DFT results

a-SiO2 slab with 4.1 surface OH per nm², reaction C4H10O3P* + H* → BuPO3H2 at a full inhibitor layer of butylphosphonic acid (bound by BuPO3H2 + OH* → PC4H10O3* + H2O; 3.4 per nm²), 1.45 nm² cell
functional: transition-state theory on HSE06-D3(BJ)//r²SCAN+rVV10
remark: r2SCAN+rVV10 missed its lab check on layers' densities and losses; one patch of a glass that a learned potential made; other bonds change too; the loss may only thin the layer; the slab has a lower form
log10 of the net rate per site in s⁻¹ at 150 °C, for this reaction in the absence of competing ones: -23.2
log10 of the net rate per site in s⁻¹ at 250 °C, for this reaction in the absence of competing ones: -14.7
log10 of the net rate per site in s⁻¹ at 350 °C, for this reaction in the absence of competing ones: -9.0
log10 of the net rate per site in s⁻¹ at 450 °C, for this reaction in the absence of competing ones: -4.9